Simulation summary

Y4ScInN6 (space group Cm, no. 8)
functional: DFT-LDA
remark: doubtful: it includes the strain energy of another functional's geometry
excess enthalpy over a mechanical mixture of C2/m Sc5InN6 and C2/m Y5InN6: 27.58 meV atom⁻¹